{"compound": "CCO(a) → C2(a) + O(a) on the Rh(111) surface with a preadsorbed oxygen density of 7.9 atoms/nm²", "system": "1.01 nm² cell", "method": "rev-vdW-DF2", "remark": "this method missed its lab check on clean surfaces' barriers; the layer rearranges into a higher form than its reference, and a lower one may exist; the search may have missed a lower arrangement of the layer", "ETS − EIS, with the adsorbed reactant as initial state [eV]": 3.55, "Ea of the reverse step, with the products adsorbed apart as the reference [eV]": 0.78, "TS energy shift, covered minus clean surface, gas-referenced [eV]": 1.98}
{"compound": "Mo(CO)_ads → Mo_ads + CO_ads step on the Si-terminated Mo3Si(110) surface", "method": "RPBE//rev-vdW-DF2", "remark": "an earlier saddle may be higher", "ETS − EIS, with the adsorbed reactant as initial state [eV]": 0.57}
{"compound": "surface decomposition of Ru(CH2)* to Ru* + CH2* over Ru(0001)", "method": "rev-vdW-DF2", "remark": "this method missed its lab check", "ETS − EIS, with the adsorbed reactant as initial state [eV]": 0.18}
{"compound": "the reaction SiCl3N(C(CH3)(NCH3))(CH3)* → SiCl2N(C(CH3)(NCH3))(CH3)* + Cl* on Ru/Si-terminated CsCl-type RuSi(110)", "method": "r2SCAN+rVV10//rev-vdW-DF2", "remark": "the same calculation in rev-vdW-DF2 missed its lab check; an adsorbed state has a lower form, perhaps behind a barrier; a lower, chelated state may have been missed", "ETS − EIS, with the adsorbed reactant as initial state [eV]": 0.81}